Simulation summary

DFT-HSE06 run on anatase TiO₂, substitutional Mg on the Ti site paired with substitutional N on the O site, charge 0, spin 1/2, about Cs symmetry, nucleus: Ti with 5 O at 1.85 to 2.11 Å and 1 N at 1.95 Å, 1.95 Å from the atom with the most spin finished: ⁴⁷Ti hyperfine matrix eigenvalue with the smallest absolute value = 3.61 MHz, principal value of A(⁴⁷Ti) with the second-largest magnitude = 3.76 MHz, largest-magnitude principal value of the ⁴⁷Ti hyperfine tensor = 4.48 MHz, core-polarization contribution to the ⁴⁷Ti isotropic hyperfine coupling = -1.39 MHz